First-principles data

Compound, Space group, Functional, Remark, Surface energy σ [J/m^2]
(13-1) monoclinic copper germanium sulfide surface, -, r2SCAN, may be polar, 0.46
(103) Ca4In2O surface, #141, r²SCAN+rVV10, -, 0.95